## HgAl2Te4 in I-4
r²SCAN with spin-orbit coupling results
VBM k-linear spin-splitting strength (r2SCAN+SOC): 0.04 eV Å
valley splitting energy at the top of the valence band with the r2SCAN meta-GGA: 0.000 meV